Computed values

At the r²SCAN level, Sm2TlTe in Cmcm, #63 (remark: without scattering by electrons; metallic, and in good metals electrons carry most of the heat; the lattice part leaves out scattering by electrons, so may be too high) shows a lattice thermal conductivity along a at 300 K by the Boltzmann equation in r2SCAN of 7.49 W/(m K), a lattice thermal conductivity along b at 300 K by the Boltzmann equation in r2SCAN of 3.34 W/(m K), a lattice thermal conductivity along c at 300 K by the Boltzmann equation in r2SCAN of 7.13 W/(m K), a mean lattice thermal conductivity with one isotope of each element at 300 K by the Boltzmann equation in r2SCAN of 6.12 W/(m K) and a lattice thermal conductivity in its best direction at 300 K by the Boltzmann equation in r2SCAN of 7.49 W/(m K).
At the r²SCAN level, Cu2HgSiSe3S in Cm, #8 shows a lattice thermal conductivity along a at 300 K by the Boltzmann equation in r2SCAN of 1.43 W/(m K), a lattice thermal conductivity along b at 300 K by the Boltzmann equation in r2SCAN of 1.37 W/(m K), a lattice thermal conductivity along c at 300 K by the Boltzmann equation in r2SCAN of 1.20 W/(m K), a free path beyond which half of the heat is carried at 300 K by the Boltzmann equation in r2SCAN of 56.9 nm, a mean lattice thermal conductivity with one isotope of each element at 300 K by the Boltzmann equation in r2SCAN of 1.31 W/(m K) and a share of the heat-carrying phonons' scattering that is by four-phonon collisions at 300 K by the Boltzmann equation in r2SCAN of 23.4 %.
According to r²SCAN, Hg2PbGeP4 in I-4, #82 (remark: without scattering by electrons; metallic, and in good metals electrons carry most of the heat; the lattice part leaves out scattering by electrons, so may be too high) has a lattice thermal conductivity along a at 300 K by the Boltzmann equation in r2SCAN of 1.78 W/(m K), a lattice thermal conductivity along b at 300 K by the Boltzmann equation in r2SCAN of 1.78 W/(m K), a lattice thermal conductivity along c at 300 K by the Boltzmann equation in r2SCAN of 1.67 W/(m K), a mean lattice thermal conductivity with one isotope of each element at 300 K by the Boltzmann equation in r2SCAN of 1.77 W/(m K) and a lattice thermal conductivity in its best direction at 300 K by the Boltzmann equation in r2SCAN of 1.78 W/(m K).
According to r²SCAN, HgCdSeS in R3m has a lattice thermal conductivity along a at 300 K by the Boltzmann equation in r2SCAN of 1.35 W/(m K), a lattice thermal conductivity along b at 300 K by the Boltzmann equation in r2SCAN of 1.35 W/(m K), a lattice thermal conductivity along c at 300 K by the Boltzmann equation in r2SCAN of 0.97 W/(m K), a free path beyond which half of the heat is carried at 300 K by the Boltzmann equation in r2SCAN of 10.4 nm, a mean lattice thermal conductivity with one isotope of each element at 300 K by the Boltzmann equation in r2SCAN of 1.23 W/(m K) and a share of the heat-carrying phonons' scattering that is by four-phonon collisions at 300 K by the Boltzmann equation in r2SCAN of 48.5 %.
At the r²SCAN level, MgHg2CdTe4 in I-42m, #121 shows a lattice thermal conductivity along a at 300 K by the Boltzmann equation in r2SCAN of 0.88 W/(m K), a lattice thermal conductivity along b at 300 K by the Boltzmann equation in r2SCAN of 0.88 W/(m K), a lattice thermal conductivity along c at 300 K by the Boltzmann equation in r2SCAN of 0.62 W/(m K), a free path beyond which half of the heat is carried at 300 K by the Boltzmann equation in r2SCAN of 18.3 nm, a mean lattice thermal conductivity with one isotope of each element at 300 K by the Boltzmann equation in r2SCAN of 0.79 W/(m K) and a share of the heat-carrying phonons' scattering that is by four-phonon collisions at 300 K by the Boltzmann equation in r2SCAN of 34.5 %.
According to r²SCAN+rVV10, Mn4H7 in P-43m, #215 (remark: without scattering by electrons or spins; metallic, and in good metals electrons carry most of the heat; the lattice part leaves out scattering by electrons, so may be too high) has a lattice thermal conductivity along a at 300 K by the Boltzmann equation in r2SCAN of 35.18 W/(m K), a lattice thermal conductivity along b at 300 K by the Boltzmann equation in r2SCAN of 35.18 W/(m K), a lattice thermal conductivity along c at 300 K by the Boltzmann equation in r2SCAN of 35.18 W/(m K), a mean lattice thermal conductivity with one isotope of each element at 300 K by the Boltzmann equation in r2SCAN of 35.18 W/(m K) and a lattice thermal conductivity in its best direction at 300 K by the Boltzmann equation in r2SCAN of 35.18 W/(m K).
At the r²SCAN+rVV10 level, ScInTe2 in R-3m, #166 (remark: without scattering by electrons) shows a lattice thermal conductivity along a at 300 K by the Boltzmann equation in r2SCAN of 1.59 W/(m K), a lattice thermal conductivity along b at 300 K by the Boltzmann equation in r2SCAN of 1.59 W/(m K), a lattice thermal conductivity along c at 300 K by the Boltzmann equation in r2SCAN of 1.07 W/(m K), a mean lattice thermal conductivity with one isotope of each element at 300 K by the Boltzmann equation in r2SCAN of 1.42 W/(m K) and a lattice thermal conductivity in its best direction at 300 K by the Boltzmann equation in r2SCAN of 1.59 W/(m K).
According to r²SCAN+rVV10, Ba3In2P4 in C2/c, #15 has a lattice thermal conductivity along a at 300 K by the Boltzmann equation in r2SCAN of 1.69 W/(m K), a lattice thermal conductivity along b at 300 K by the Boltzmann equation in r2SCAN of 1.61 W/(m K), a lattice thermal conductivity along c at 300 K by the Boltzmann equation in r2SCAN of 1.42 W/(m K), a free path beyond which half of the heat is carried at 300 K by the Boltzmann equation in r2SCAN of 48.4 nm, a mean lattice thermal conductivity with one isotope of each element at 300 K by the Boltzmann equation in r2SCAN of 1.58 W/(m K) and a share of the heat-carrying phonons' scattering that is by four-phonon collisions at 300 K by the Boltzmann equation in r2SCAN of 11.9 %.
According to r²SCAN, Hg2Ge2AsP3 in C2 (remark: without scattering by electrons) has a lattice thermal conductivity along a at 300 K by the Boltzmann equation in r2SCAN of 1.95 W/(m K), a lattice thermal conductivity along b at 300 K by the Boltzmann equation in r2SCAN of 2.00 W/(m K), a lattice thermal conductivity along c at 300 K by the Boltzmann equation in r2SCAN of 2.02 W/(m K), a mean lattice thermal conductivity with one isotope of each element at 300 K by the Boltzmann equation in r2SCAN of 1.98 W/(m K) and a lattice thermal conductivity in its best direction at 300 K by the Boltzmann equation in r2SCAN of 2.04 W/(m K).
According to r²SCAN+D4, AlSiSe3 in P-31m, #162 has a lattice thermal conductivity along a at 300 K by the Boltzmann equation in r2SCAN of 10.86 W/(m K), a lattice thermal conductivity along b at 300 K by the Boltzmann equation in r2SCAN of 10.86 W/(m K), a lattice thermal conductivity along c at 300 K by the Boltzmann equation in r2SCAN of 1.31 W/(m K), a share of the heat-carrying phonons' scattering that is by four-phonon collisions at 300 K by the Boltzmann equation in r2SCAN of 3.9 %, a free path beyond which half of the heat is carried at 300 K by the Boltzmann equation in r2SCAN of 55.9 nm and a mean lattice thermal conductivity with one isotope of each element at 300 K by the Boltzmann equation in r2SCAN of 7.87 W/(m K).
At the r²SCAN level, BeSiSb2 in I-42d shows a lattice thermal conductivity along a at 300 K by the Boltzmann equation in r2SCAN of 82.67 W/(m K), a lattice thermal conductivity along b at 300 K by the Boltzmann equation in r2SCAN of 82.67 W/(m K), a lattice thermal conductivity along c at 300 K by the Boltzmann equation in r2SCAN of 77.19 W/(m K), a free path beyond which half of the heat is carried at 300 K by the Boltzmann equation in r2SCAN of 312.2 nm, a mean lattice thermal conductivity with one isotope of each element at 300 K by the Boltzmann equation in r2SCAN of 90.83 W/(m K) and a share of the heat-carrying phonons' scattering that is by four-phonon collisions in r2SCAN at 300 K of 18.41 %.
According to r²SCAN, Ag2InGaTe4 in I-4, #82 has a lattice thermal conductivity along a at 300 K by the Boltzmann equation in r2SCAN of 1.71 W/(m K), a lattice thermal conductivity along b at 300 K by the Boltzmann equation in r2SCAN of 1.71 W/(m K), a lattice thermal conductivity along c at 300 K by the Boltzmann equation in r2SCAN of 1.67 W/(m K), a free path beyond which half of the heat is carried at 300 K by the Boltzmann equation in r2SCAN of 111.1 nm, a mean lattice thermal conductivity with one isotope of each element at 300 K by the Boltzmann equation in r2SCAN of 1.70 W/(m K) and a share of the heat-carrying phonons' scattering that is by four-phonon collisions at 300 K by the Boltzmann equation in r2SCAN of 24.8 %.
According to r²SCAN, ilmenite NaSbO3 in R-3, #148 has a lattice thermal conductivity along a at 300 K by the Boltzmann equation in r2SCAN of 12.01 W/(m K), a lattice thermal conductivity along b at 300 K by the Boltzmann equation in r2SCAN of 12.01 W/(m K), a lattice thermal conductivity along c at 300 K by the Boltzmann equation in r2SCAN of 3.12 W/(m K), a free path beyond which half of the heat is carried at 300 K by the Boltzmann equation in r2SCAN of 40.8 nm, a mean lattice thermal conductivity with one isotope of each element at 300 K by the Boltzmann equation in r2SCAN of 9.07 W/(m K) and a share of the heat-carrying phonons' scattering that is by four-phonon collisions at 300 K by the Boltzmann equation in r2SCAN of 7.1 %.
At the r²SCAN level, Fe2SiS4 in Pnma, #62 (remark: without scattering by spins) shows a lattice thermal conductivity along a at 300 K by the Boltzmann equation in r2SCAN of 2.00 W/(m K), a lattice thermal conductivity along b at 300 K by the Boltzmann equation in r2SCAN of 2.90 W/(m K), a lattice thermal conductivity along c at 300 K by the Boltzmann equation in r2SCAN of 3.71 W/(m K), a mean lattice thermal conductivity with one isotope of each element at 300 K by the Boltzmann equation in r2SCAN of 2.89 W/(m K) and a lattice thermal conductivity in its best direction at 300 K by the Boltzmann equation in r2SCAN of 3.71 W/(m K).
According to r²SCAN, LiSbO3 in R3c, #161 has a lattice thermal conductivity along a at 300 K by the Boltzmann equation in r2SCAN of 15.62 W/(m K), a lattice thermal conductivity along b at 300 K by the Boltzmann equation in r2SCAN of 15.62 W/(m K), a lattice thermal conductivity along c at 300 K by the Boltzmann equation in r2SCAN of 22.38 W/(m K), a free path beyond which half of the heat is carried at 300 K by the Boltzmann equation in r2SCAN of 52.3 nm, a mean lattice thermal conductivity with one isotope of each element at 300 K by the Boltzmann equation in r2SCAN of 18.08 W/(m K) and a share of the heat-carrying phonons' scattering that is by four-phonon collisions at 300 K by the Boltzmann equation in r2SCAN of 8.2 %.
At the r²SCAN level, TlAs3O8 in P-3, #147 shows a lattice thermal conductivity along a at 300 K by the Boltzmann equation in r2SCAN of 1.57 W/(m K), a lattice thermal conductivity along b at 300 K by the Boltzmann equation in r2SCAN of 1.57 W/(m K), a lattice thermal conductivity along c at 300 K by the Boltzmann equation in r2SCAN of 0.43 W/(m K), a free path beyond which half of the heat is carried at 300 K by the Boltzmann equation in r2SCAN of 1.8 nm, a mean lattice thermal conductivity with one isotope of each element at 300 K by the Boltzmann equation in r2SCAN of 1.19 W/(m K) and a share of the heat-carrying phonons' scattering that is by four-phonon collisions at 300 K by the Boltzmann equation in r2SCAN of 27.7 %.
At the r²SCAN level, SrCdGa4O8 in Imm2 shows a lattice thermal conductivity along a at 300 K by the Boltzmann equation in r2SCAN of 1.48 W/(m K), a lattice thermal conductivity along b at 300 K by the Boltzmann equation in r2SCAN of 1.46 W/(m K), a lattice thermal conductivity along c at 300 K by the Boltzmann equation in r2SCAN of 1.24 W/(m K), a free path beyond which half of the heat is carried at 300 K by the Boltzmann equation in r2SCAN of 3.0 nm, a mean lattice thermal conductivity with one isotope of each element at 300 K by the Boltzmann equation in r2SCAN of 1.39 W/(m K) and a share of the heat-carrying phonons' scattering that is by four-phonon collisions at 300 K by the Boltzmann equation in r2SCAN of 20.1 %.
According to r²SCAN, SrZrTeO6 in P312 has a lattice thermal conductivity along a at 300 K by the Boltzmann equation in r2SCAN of 6.06 W/(m K), a lattice thermal conductivity along b at 300 K by the Boltzmann equation in r2SCAN of 6.06 W/(m K), a lattice thermal conductivity along c at 300 K by the Boltzmann equation in r2SCAN of 3.43 W/(m K), a free path beyond which half of the heat is carried at 300 K by the Boltzmann equation in r2SCAN of 24.4 nm, a mean lattice thermal conductivity with one isotope of each element at 300 K by the Boltzmann equation in r2SCAN of 5.23 W/(m K) and a share of the heat-carrying phonons' scattering that is by four-phonon collisions at 300 K by the Boltzmann equation in r2SCAN of 5.5 %.
According to r²SCAN, YGaTeO6 in P-31c, #163 has a lattice thermal conductivity along a at 300 K by the Boltzmann equation in r2SCAN of 11.61 W/(m K), a lattice thermal conductivity along b at 300 K by the Boltzmann equation in r2SCAN of 11.61 W/(m K), a lattice thermal conductivity along c at 300 K by the Boltzmann equation in r2SCAN of 9.16 W/(m K), a free path beyond which half of the heat is carried at 300 K by the Boltzmann equation in r2SCAN of 54.3 nm, a mean lattice thermal conductivity with one isotope of each element at 300 K by the Boltzmann equation in r2SCAN of 10.88 W/(m K) and a share of the heat-carrying phonons' scattering that is by four-phonon collisions at 300 K by the Boltzmann equation in r2SCAN of 2.7 %.
At the r²SCAN level, Na2Se2 in P63/mmc, #194 shows a lattice thermal conductivity along a at 300 K by the Boltzmann equation in r2SCAN of 1.38 W/(m K), a lattice thermal conductivity along b at 300 K by the Boltzmann equation in r2SCAN of 1.38 W/(m K), a lattice thermal conductivity along c at 300 K by the Boltzmann equation in r2SCAN of 0.96 W/(m K), a free path beyond which half of the heat is carried at 300 K by the Boltzmann equation in r2SCAN of 8.2 nm, a mean lattice thermal conductivity with one isotope of each element at 300 K by the Boltzmann equation in r2SCAN of 1.25 W/(m K) and a share of the heat-carrying phonons' scattering that is by four-phonon collisions at 300 K by the Boltzmann equation in r2SCAN of 13.8 %.
At the r²SCAN level, Mg7SiN6 in Ibam, #72 shows a lattice thermal conductivity along a at 300 K by the Boltzmann equation in r2SCAN of 8.95 W/(m K), a lattice thermal conductivity along b at 300 K by the Boltzmann equation in r2SCAN of 9.09 W/(m K), a lattice thermal conductivity along c at 300 K by the Boltzmann equation in r2SCAN of 7.31 W/(m K), a free path beyond which half of the heat is carried at 300 K by the Boltzmann equation in r2SCAN of 54.8 nm, a mean lattice thermal conductivity with one isotope of each element at 300 K by the Boltzmann equation in r2SCAN of 8.55 W/(m K) and a share of the heat-carrying phonons' scattering that is by four-phonon collisions at 300 K by the Boltzmann equation in r2SCAN of 7.6 %.
According to r²SCAN, CaSc2O4 in Cmcm, #63 has a lattice thermal conductivity along a at 300 K by the Boltzmann equation in r2SCAN of 13.78 W/(m K), a lattice thermal conductivity along b at 300 K by the Boltzmann equation in r2SCAN of 10.18 W/(m K), a lattice thermal conductivity along c at 300 K by the Boltzmann equation in r2SCAN of 8.48 W/(m K), a free path beyond which half of the heat is carried at 300 K by the Boltzmann equation in r2SCAN of 25.0 nm, a mean lattice thermal conductivity with one isotope of each element at 300 K by the Boltzmann equation in r2SCAN of 10.87 W/(m K) and a share of the heat-carrying phonons' scattering that is by four-phonon collisions at 300 K by the Boltzmann equation in r2SCAN of 9.2 %.
According to r²SCAN, LaGeBO5 in P31 has a lattice thermal conductivity along a at 300 K by the Boltzmann equation in r2SCAN of 2.66 W/(m K), a lattice thermal conductivity along b at 300 K by the Boltzmann equation in r2SCAN of 2.66 W/(m K), a lattice thermal conductivity along c at 300 K by the Boltzmann equation in r2SCAN of 4.83 W/(m K), a free path beyond which half of the heat is carried at 300 K by the Boltzmann equation in r2SCAN of 31.0 nm, a mean lattice thermal conductivity with one isotope of each element at 300 K by the Boltzmann equation in r2SCAN of 3.42 W/(m K) and a share of the heat-carrying phonons' scattering that is by four-phonon collisions at 300 K by the Boltzmann equation in r2SCAN of 8.8 %.
At the r²SCAN level, Rb2SnAs2 in Ibam, #72 shows a lattice thermal conductivity along a at 300 K by the Boltzmann equation in r2SCAN of 0.57 W/(m K), a lattice thermal conductivity along b at 300 K by the Boltzmann equation in r2SCAN of 0.49 W/(m K), a lattice thermal conductivity along c at 300 K by the Boltzmann equation in r2SCAN of 1.26 W/(m K), a free path beyond which half of the heat is carried at 300 K by the Boltzmann equation in r2SCAN of 7.0 nm, a mean lattice thermal conductivity with one isotope of each element at 300 K by the Boltzmann equation in r2SCAN of 0.78 W/(m K) and a share of the heat-carrying phonons' scattering that is by four-phonon collisions at 300 K by the Boltzmann equation in r2SCAN of 16.6 %.
At the r²SCAN+rVV10 level, CaCd3Se4 in P-43m, #215 shows a lattice thermal conductivity along a at 300 K by the Boltzmann equation in r2SCAN of 2.23 W/(m K), a lattice thermal conductivity along b at 300 K by the Boltzmann equation in r2SCAN of 2.23 W/(m K), a lattice thermal conductivity along c at 300 K by the Boltzmann equation in r2SCAN of 2.23 W/(m K), a free path beyond which half of the heat is carried at 300 K by the Boltzmann equation in r2SCAN of 26.7 nm, a mean lattice thermal conductivity with one isotope of each element at 300 K by the Boltzmann equation in r2SCAN of 2.24 W/(m K) and a share of the heat-carrying phonons' scattering that is by four-phonon collisions at 300 K by the Boltzmann equation in r2SCAN of 27.0 %.
At the r²SCAN+rVV10 level, Mg2SiSe4 in Pnma, #62 shows a lattice thermal conductivity along a at 300 K by the Boltzmann equation in r2SCAN of 2.32 W/(m K), a lattice thermal conductivity along b at 300 K by the Boltzmann equation in r2SCAN of 3.10 W/(m K), a lattice thermal conductivity along c at 300 K by the Boltzmann equation in r2SCAN of 4.57 W/(m K), a free path beyond which half of the heat is carried at 300 K by the Boltzmann equation in r2SCAN of 35.9 nm, a mean lattice thermal conductivity with one isotope of each element at 300 K by the Boltzmann equation in r2SCAN of 3.43 W/(m K) and a share of the heat-carrying phonons' scattering that is by four-phonon collisions at 300 K by the Boltzmann equation in r2SCAN of 6.0 %.
At the r²SCAN level, TlLaS2 in R-3m, #166 shows a lattice thermal conductivity along a at 300 K by the Boltzmann equation in r2SCAN of 1.68 W/(m K), a lattice thermal conductivity along b at 300 K by the Boltzmann equation in r2SCAN of 1.68 W/(m K), a lattice thermal conductivity along c at 300 K by the Boltzmann equation in r2SCAN of 0.80 W/(m K), a free path beyond which half of the heat is carried at 300 K by the Boltzmann equation in r2SCAN of 6.7 nm, a mean lattice thermal conductivity with one isotope of each element at 300 K by the Boltzmann equation in r2SCAN of 1.39 W/(m K) and a share of the heat-carrying phonons' scattering that is by four-phonon collisions at 300 K by the Boltzmann equation in r2SCAN of 23.9 %.
At the r²SCAN level, Pr2SiO4(CN2) in P-1, #2 shows a lattice thermal conductivity along a at 300 K by the Boltzmann equation in r2SCAN of 2.74 W/(m K), a lattice thermal conductivity along b at 300 K by the Boltzmann equation in r2SCAN of 2.72 W/(m K), a lattice thermal conductivity along c at 300 K by the Boltzmann equation in r2SCAN of 2.16 W/(m K), a free path beyond which half of the heat is carried at 300 K by the Boltzmann equation in r2SCAN of 17.4 nm, a mean lattice thermal conductivity with one isotope of each element at 300 K by the Boltzmann equation in r2SCAN of 2.47 W/(m K) and a share of the heat-carrying phonons' scattering that is by four-phonon collisions at 300 K by the Boltzmann equation in r2SCAN of 26.6 %.
According to r²SCAN, LiInSi2O6 clinopyroxene has a lattice thermal conductivity along a at 300 K by the Boltzmann equation in r2SCAN of 6.03 W/(m K), a lattice thermal conductivity along b at 300 K by the Boltzmann equation in r2SCAN of 6.53 W/(m K), a lattice thermal conductivity along c at 300 K by the Boltzmann equation in r2SCAN of 11.06 W/(m K), a free path beyond which half of the heat is carried at 300 K by the Boltzmann equation in r2SCAN of 42.1 nm, a mean lattice thermal conductivity with one isotope of each element at 300 K by the Boltzmann equation in r2SCAN of 7.77 W/(m K) and a share of the heat-carrying phonons' scattering that is by four-phonon collisions at 300 K by the Boltzmann equation in r2SCAN of 9.2 %.
At the r²SCAN+rVV10 level, MgInAlS4 in I-4 shows a lattice thermal conductivity along a at 300 K by the Boltzmann equation in r2SCAN of 6.58 W/(m K), a lattice thermal conductivity along b at 300 K by the Boltzmann equation in r2SCAN of 6.58 W/(m K), a lattice thermal conductivity along c at 300 K by the Boltzmann equation in r2SCAN of 8.80 W/(m K), a free path beyond which half of the heat is carried at 300 K by the Boltzmann equation in r2SCAN of 103.9 nm, a mean lattice thermal conductivity with one isotope of each element at 300 K by the Boltzmann equation in r2SCAN of 7.36 W/(m K) and a share of the heat-carrying phonons' scattering that is by four-phonon collisions at 300 K by the Boltzmann equation in r2SCAN of 8.8 %.
According to r²SCAN, corundum-type Mg4Ta2O9 in P-3c1 has a lattice thermal conductivity along a at 300 K by the Boltzmann equation in r2SCAN of 7.50 W/(m K), a lattice thermal conductivity along b at 300 K by the Boltzmann equation in r2SCAN of 7.50 W/(m K), a lattice thermal conductivity along c at 300 K by the Boltzmann equation in r2SCAN of 8.49 W/(m K), a free path beyond which half of the heat is carried at 300 K by the Boltzmann equation in r2SCAN of 69.8 nm, a mean lattice thermal conductivity with one isotope of each element at 300 K by the Boltzmann equation in r2SCAN of 7.90 W/(m K) and a share of the heat-carrying phonons' scattering that is by four-phonon collisions at 300 K by the Boltzmann equation in r2SCAN of 4.0 %.
According to r²SCAN+rVV10, wurtzite-stannite Cu2CdSiSe4 has a lattice thermal conductivity along a at 300 K by the Boltzmann equation in r2SCAN of 3.06 W/(m K), a lattice thermal conductivity along b at 300 K by the Boltzmann equation in r2SCAN of 2.14 W/(m K), a lattice thermal conductivity along c at 300 K by the Boltzmann equation in r2SCAN of 3.13 W/(m K), a free path beyond which half of the heat is carried at 300 K by the Boltzmann equation in r2SCAN of 132.1 nm, a mean lattice thermal conductivity with one isotope of each element at 300 K by the Boltzmann equation in r2SCAN of 2.80 W/(m K) and a share of the heat-carrying phonons' scattering that is by four-phonon collisions at 300 K by the Boltzmann equation in r2SCAN of 16.1 %.